Computed values

r2SCAN+rVV10 run on C4H5AgN4S2 (space group P-1, triclinic) finished: H 1s orbital occupancy per atom = 0.6, hydrogen 1s band centre (filled states only, valence band top at zero) = -6.83 eV, S 3p orbital occupancy per atom = 4.4, sulfur 3p band centre (filled states only, valence band top at zero) = -2.67 eV